DFT results

At the r2SCAN+rVV10 level, Mo6 Pt1 Se16 W2 [P3m1] shows a density of 7.72 g/cm³, an energy above competing phases of 82 meV/atom and a cohesive energy of 4.70 eV/atom. According to r2SCAN+rVV10, the (001) face of B2 C2 La1 [P4/mbm] has a surface energy of 1.7 J/m². According to G0W0 from r2SCAN, ZnBe2O3 [Cmc21] has a least direct gap by G0W0 from r2SCAN of 6.87 eV and an excess of the least direct gap over the band gap by G0W0 from r2SCAN of 0.12 eV. According to DFT-r2SCAN, MgZn [Pm-3m] has a net moment of 0.0 μB per atom. According to r2SCAN+rVV10, Ag1 Bi1 Cr2 O8 [I-4] has a net moment of 0.0 μB per atom. At the DFT-PBE level, Hg5In5Sb6Te4 [P-4m2] shows a density of 6.39 g/cm³, an energy above competing phases of 39 meV/atom, a cohesive energy of 2.02 eV/atom and a states at Fermi level of 0.27 per eV per atom. At the r2SCAN+rVV10 level, the (001) face of Ge3 K1 Pt1 [I4mm] shows a surface energy of 0.8 J/m². At the DFT-PBE level, the (0001) surface of CaAuSb [P63/mmc] shows a work function of 2.1 eV.